Calculations on EuLi2GeS4 in I-42m (T/K = 600) with r²SCAN yield a lattice thermal conductivity (a) of 1.3 W/(m K), a lattice thermal conductivity (b) of 1.3 W/(m K) and a lattice thermal conductivity (c) of 1.2 W/(m K). With r²SCAN, we obtain for Al2SeO6 in Pnnm a mean on site force constant (Al) of 314 N/m, a mean on site force constant (Se) of 772 N/m and a mean on site force constant (O) of 305 N/m. Calculations on Ca2La2MgTi3O12 in P1 with r²SCAN (remark: signs depend on the cell's orientation) yield a piezoelectric stress coefficient (e21) of -0.03 C/m², a piezoelectric stress coefficient (e22) of -0.47 C/m², a piezoelectric stress coefficient (e23) of -0.18 C/m², a piezoelectric stress coefficient (e24) of -0.57 C/m², a piezoelectric stress coefficient (e25) of 0.97 C/m² and a piezoelectric stress coefficient (e26) of 2.47 C/m². Calculations on langasite-type TaGa3Ba3Si2O14 with HSE06 yield an electronic permittivity of 3.18, a refractive index of 1.78, a birefringence of 0.037, a reflectance below the gap of 0.079 and an electronic polarisability of 32.9 Å³ per formula unit. With r²SCAN, we obtain for pseudowollastonite-type BaGeO3 in C2/c a highest polar longitudinal frequency of 869 cm-1. With r2SCAN+SOC, we obtain for Ag3AsS4 in Pmn21 (remark: The undoped crystal's own electrons and holes change the coefficient by 10 μV/K or more up to 10¹⁹ per cm³ at 900 K, and the second set's often at heavier doping and lower temperature too. Those values hang on the gap, and on giving electrons and holes the same relaxation time. r2SCAN usually makes a gap too narrow. HSE06 gives these bands a gap of 1.56 eV) a undoped conductivity over relaxation time (600 K) of 0.0018 ×10¹⁸ per Ω m s and a undoped conductivity over relaxation time (900 K) of 0.047 ×10¹⁸ per Ω m s. Calculations on YPtIn in P-62m with r²SCAN yield a highest mode slope of 3.0 cm-1/GPa, a highest mode Gruneisen parameter of 1.76, a least Gruneisen parameter of modes from 50 cm-1 of 1.1 and a bulk modulus of 110 GPa. Calculations on GaIrRuTi in F-43m with HSE06+SOC yield a undoped conductivity over relaxation time (300 K) of 0.00025 ×10¹⁸ per Ω m s, a undoped conductivity over relaxation time (600 K) of 0.10 ×10¹⁸ per Ω m s and a undoped conductivity over relaxation time (900 K) of 0.98 ×10¹⁸ per Ω m s. Calculations on Pt3Cd in Cmmm with r²SCAN yield a strongest Raman line efficiency of 0 ×10⁻⁹ per cm per sr and a total Raman efficiency of 0 ×10⁻⁹ per cm per sr. With r²SCAN, we obtain for CdCu2SiSe3S in Cm a largest shear thickness coupling k2 of 1.5 %, a largest clamped film e31f of 0.23 C/m² and a largest harvesting figure of 0.6 GPa. With HSE06+SOC, we obtain for anti-K2NiF4-type Ca4As2O a undoped Seebeck coefficient (900 K) of -405 μV/K. Calculations on free holes in AgB3O5 in Pna21 with HSE06+SOC (remark: The holes are so heavy that they may hop rather than move in bands, which the calculation assumes) yield a Seebeck coefficient at 300 K (doping 1e+18 per cm³) of 776 μV/K, a Seebeck coefficient at 300 K (doping 1e+19 per cm³) of 577 μV/K, a Seebeck coefficient at 300 K (doping 1e+20 per cm³) of 378 μV/K and a Seebeck coefficient at 300 K (doping 1e+21 per cm³) of 177 μV/K. Calculations on ordered Hf0.5Ti0.5F3 in R-3m with r2SCAN+U yield an energy above hull of 33 meV/atom, a density of 4.03 g/cm³ and a formation energy with spin-orbit coupling of -3.787 eV/atom. With r²SCAN, we obtain for V2HfCaO8 in I-4m2 a powder d of 1.78 pm/V, a largest d with pump and harmonic polarised alike of 2.43 pm/V and a Miller ratio of 0.049 pm/V. With r²SCAN, we obtain for CaGe(BO3)2 in R-3 (at 300 K) a lattice thermal conductivity within one 100 nm grain (a) of 10 W/(m K), a lattice thermal conductivity within one 100 nm grain (b) of 10 W/(m K) and a lattice thermal conductivity within one 100 nm grain (c) of 4.8 W/(m K). Calculations on GaCrB2O6 in R-3 with r2SCAN+U yield a vibrational free energy (50 K) of 106 meV/atom, a vibrational free energy (100 K) of 106 meV/atom, a vibrational free energy (200 K) of 101 meV/atom, a vibrational free energy (298 K) of 92 meV/atom, a vibrational free energy (600 K) of 35 meV/atom and a vibrational free energy (1000 K) of -90 meV/atom.